{"compound": "amorphous SiO₂ with 4.1 × 10¹⁴ OH groups/cm²", "system": "reaction O-H* + O-Pd(hfac)* → (O)2Pd* + Hhfac (later ligand exchange; following O-H* + Pd(hfac)2 → O-Pd(hfac)* + Hhfac; the grafted Pd is bonded to one O and one OH of the surface), lateral cell size 1.45 nm²", "method": "rev-vdW-DF2//r²SCAN+rVV10", "remark": "r2SCAN+rVV10 missed its lab check on barriers; may be largely strain; one patch of a glass that a learned potential made; the path ends above the lowest product, and the step's own rise may be far lower", "overall energy barrier including desorption (largest rise from any state to a subsequent one) [eV]": 3.27}